Q: What does r2SCAN+rVV10 give for 4H-AlN?
A: The largest eigenvalue of κ_lat (r2SCAN, phonon BTE, T = 300 K) is 265.70 W/mK.

Task: estimate the DFT (r2SCAN) result for B2 O5 Pd2 (Pmma).
Answer: heat of formation -1.46 eV per atom

Task: estimate the r2SCAN+U result for Mg30CoTiO32 (P4/mmm).
Answer: mean atomic volume 9.4 A^3/atom

Q: What does DFT (r2SCAN) give for K2 Na1 S3 Sb1 Se1 (P2_1)?
A: The electronic contribution to the dielectric constant from r2SCAN is 4.12.

Q: What does DFT (r2SCAN) give for the (010) face of Ba2 Ga1 La1 Se5 (Ima2)?
A: The ionization energy is 4.64 eV.

Q: What does DFT (r2SCAN) give for the (311) face of Gd2 Ni2 O7 (Fd-3m) (remark: may be polar)?
A: The surface energy σ is 1.63 J/m².

Q: What does r2SCANh give for Mg2 O8 Ti3 (P6_3mc)?
A: The net spin moment is 0.00 μ_B/atom.

Q: What does r2SCAN+rVV10 give for F12 H2 Na2 O2 P2 (P-1)?
A: The heat of formation is -2.49 eV per atom.

Task: estimate the DFT (r2SCAN) result for Bi3 O11 Pt3 (Pn-3).
Answer: shear elastic modulus 64 GPa and Young's modulus E 170 GPa

Task: estimate the DFT (r2SCAN) result for the (10-13) face of Au3 Rb3 Zn4 (P-3m1).
Answer: WF 2.59 eV

Q: What does r2SCAN+rVV10 give for Ga2 Li1 Sb1 Sn1 (R3m)?
A: The density is 5.30 g/cm^3, the ΔE vs. competing phases is 52 meV atom⁻¹ and the energy of cohesion is 3.01 eV per atom.

Q: What does DFT (r2SCAN) give for In1 Nb5 Sn1 Ta1 (Pmm2)?
A: The net spin moment is 0.00 μ_B/atom.

Task: estimate the r2SCAN with independent particles and HSE06's gap, at 546 nm result for F3 Li1 O1 Ti1 (Pc) (gap: HSE06, wavelength: 546, thickness: 500).
Answer: index of refraction at λ = 546 nm (if hν is below the direct bandgap) 1.81 and optical birefringence at λ = 546 nm (provided ħω is below the direct bandgap) 0.246

Q: What does r2SCAN+rVV10 give for InBi3 (Pm-3m)?
A: The incompressibility is 53 GPa.

Task: estimate the DFT (r2SCAN) result for Heusler Co2MnSi (Fm-3m).
Answer: density 7.67 g/cm^3, ΔE vs. competing phases -73 meV atom⁻¹, energy of cohesion 4.81 eV per atom and total density of states (TDOS) at E_F 0.28 per eV per atom

Q: What does DFT (r2SCAN) give for β-AgAlO2?
A: The density is 5.44 g/cm^3, the ΔE vs. competing phases is 83 meV atom⁻¹ and the energy of cohesion is 5.13 eV per atom.

Task: estimate the r2SCAN+rVV10 result for Bi1 Sc1 Te1 (P4/nmm).
Answer: calculated E_g 0.00 eV

Task: estimate the r2SCAN with the gap of HSE06, with independent particles result for Ag3 Ge4 P6 Pb1 (Fmm2).
Answer: film extinction coefficient at 365 nm 2.53 and thin-film refractive index (n) at λ = 365 nm 3.88

Q: What does Boltzmann equation in PET-MAD, on a structure that the potential relaxed and DFT didn't give for Al1 Ge2 O6 Rb1 (I4_1/a) (temperature: 300)?
A: The coherence fraction κ_C/κ_L at 300 K (MLIP, BTE) is 64.04 %, the 4ph share of the total scattering rate of heat-carrying phonons at 300 K (phonon BTE with an ML potential) is 16.3 %, the Λ at κ_cum/κ_L = 0.5 (MLP-based phonon BTE, 300 K) is 2.3 nm, the lattice contribution to the a-axis thermal conductivity at 300 K (MLFF + BTE) is 0.92 W/mK, the κ_lat along the b axis at 300 K from the phonon Boltzmann equation with a machine-learned potential is 0.92 W/mK and the lattice thermal conductivity along the c axis at 300 K (BTE, MLIP) is 1.01 W/mK.

Task: estimate the r2SCAN+rVV10 result for GeSiTe3 (P-3) (temperature: 300).
Answer: lattice thermal conductivity along the c axis at 300 K (BTE, r2SCAN) 0.69 W/mK

Task: estimate the Boltzmann transport with scattering in proportion to the density of states (r2SCAN's bands fitted to HSE06's, with spin-orbit coupling) result for Bi1 Sb3 Zn2 (P4_1) (temperature: 900, bands: hse06).
Answer: thermoelectric power of the undoped compound at 900 K, with relaxation time inversely proportional to the density of states -236 uV/K

Q: What does DFT (r2SCAN) give for B1 Be1 Ta1 (I-4m2)?
A: The incompressibility is 254 GPa.

Task: estimate the r2SCAN+rVV10 result for the (201) face of α-As2Te3.
Answer: surface energy σ 0.22 J/m²

Q: What does DFT (r2SCAN) give for Rb7Hf2Re3O12(BO3)4 (P3)?
A: The net spin moment is 0.00 μ_B/atom.